First-principles data

When tetragonal Mg2O6SnZr [I4/m] is calculated with rigid-ion Morse (force field), the highest Γ-point phonon frequency of the simulation cell is 987.4 cm⁻¹.
When monoclinic B2GaN6Sc3 [Cm] is calculated with PET-OMAD-S+D3(BJ) (machine-learned potential), the highest Γ-point phonon frequency of the simulation cell is 1016 cm⁻¹.
We ran CHGNet 0.3.0 (machine-learned potential) on In4Sb3As [P-43m] and found that its highest Γ-point phonon frequency of the simulation cell is 130.1 cm⁻¹ and its ΔE_mix vs. F-43m InSb and F-43m InAs is 1.587 meV atom⁻¹.
We ran MACE-MPA-0 (machine-learned potential) on monoclinic O3SiZn [C2/m] (remark: doubtful: it relaxed to a cell whose proportions differ from the given one's by over 8%) and found that its highest Γ-point phonon frequency of the simulation cell is 944.8 cm⁻¹.
When orthorhombic Mg3S3SeZn [Amm2] is calculated with PBEsol, the highest Γ-point phonon frequency of the simulation cell is 344.5 cm⁻¹.
We ran GFN1-xTB (tight binding) on zinc-blende SiSn and found that its highest Γ-point phonon frequency of the simulation cell is 360.5 cm⁻¹ and its ΔE_mix vs. Fd-3m Si and Fd-3m Sn is 230.1 meV atom⁻¹.
We ran LDA on rock-salt ScP [Fm-3m] and found that its highest Γ-point phonon frequency of the simulation cell is 341.0 cm⁻¹.
When 1T-SSeSn is calculated with PBE+D3(BJ), the highest Γ-point phonon frequency of the simulation cell is 305.9 cm⁻¹.
We ran r2SCAN on diamond cubic Si [Fd-3m] and found that its highest Γ-point phonon frequency of the simulation cell is 518.5 cm⁻¹.
We ran MACE-MPA-0 (machine-learned potential) on monoclinic BiGe4Sb3Te10 [Pm] and found that its highest Γ-point phonon frequency of the simulation cell is 159.5 cm⁻¹ and its ΔE_mix vs. Cm Ge2Sb2Te5 and Cm Ge2Bi2Te5 is 0.473 meV atom⁻¹.
When monoclinic MgO6PV [Cm] is calculated with PET-MAD-S 1.6 (machine-learned potential), the highest Γ-point phonon frequency of the simulation cell is 1212 cm⁻¹.
We ran rigid-ion Morse (force field) on rhombohedral MnNiO6Ti2 [R3] (remark: not the ground state) and found that its highest Γ-point phonon frequency of the simulation cell is 826.0 cm⁻¹ and its ΔE_mix vs. R3c MnTiO3 and R3c NiTiO3 is 7.311 meV atom⁻¹.
We ran PBE on tetragonal MgO2Zn [P4/mmm] and found that its highest Γ-point phonon frequency of the simulation cell is 479.8 cm⁻¹ and its ΔE_mix vs. Fm-3m ZnO and Fm-3m MgO is -11.83 meV atom⁻¹.
We ran rev-vdW-DF2 on cubic Ge3Se4Sn [Pm-3m] and found that its highest Γ-point phonon frequency of the simulation cell is 137.2 cm⁻¹.
When cubic Mg3O4Zn [P-43m] is calculated with PBE, the highest Γ-point phonon frequency of the simulation cell is 517.0 cm⁻¹ and the ΔE_mix vs. F-43m ZnO and F-43m MgO is -10.59 meV atom⁻¹.
When monoclinic NbO8Sc2Ta [Cm] is calculated with MACE-MPA-0 (machine-learned potential), the highest Γ-point phonon frequency of the simulation cell is 939.0 cm⁻¹.
We ran r2SCAN on a sheet of Al4TeSeSO and found that its highest Γ-point phonon frequency of the simulation cell is 585.7 cm⁻¹ and its E_mix (reference: Al4TeSeS2 and Al4TeSeO2 sheets of the same type) is 29.79 meV atom⁻¹.
We ran SevenNet-0 (machine-learned potential) on V4Fe4Bi3Sb [P-43m] and found that its highest Γ-point phonon frequency of the simulation cell is 225.5 cm⁻¹ and its ΔE_mix vs. F-43m VFeSb and F-43m VFeBi is 1.633 meV atom⁻¹.
When trigonal AlGaI6O18 [P3] is calculated with r²SCAN+D3(BJ)-ATM, the highest Γ-point phonon frequency of the simulation cell is 839.1 cm⁻¹ and the ΔE_mix vs. P63 AlI3O9 and P63 GaI3O9 is -0.059 meV atom⁻¹.
When cubic MgO4Zn3 [P-43m] is calculated with rigid-ion Morse (force field), the highest Γ-point phonon frequency of the simulation cell is 626.3 cm⁻¹ and the ΔE_mix vs. F-43m ZnO and F-43m MgO is -0.14 meV atom⁻¹.
We ran vdW-DF on tetragonal In3S4Tl [I-42m] and found that its highest Γ-point phonon frequency of the simulation cell is 287.4 cm⁻¹.
When hexagonal Al4AsP3 [P6_3mc] is calculated with GFN1-xTB (tight binding), the highest Γ-point phonon frequency of the simulation cell is 388.2 cm⁻¹ and the ΔE_mix vs. P63mc AlAs and P63mc AlP is -22.41 meV atom⁻¹.
When Sc3AlN4 [Pm-3m] is calculated with SevenNet-0 (machine-learned potential), the highest Γ-point phonon frequency of the simulation cell is 518.3 cm⁻¹ and the ΔE_mix vs. Fm-3m ScN and Fm-3m AlN is 87.56 meV atom⁻¹.
We ran PBE on orthorhombic As2Ga3InP2 [Fmm2] and found that its highest Γ-point phonon frequency of the simulation cell is 334.8 cm⁻¹ and its ΔE_mix vs. P-4m2 In2PAs and P-4m2 Ga2PAs is 11.92 meV atom⁻¹.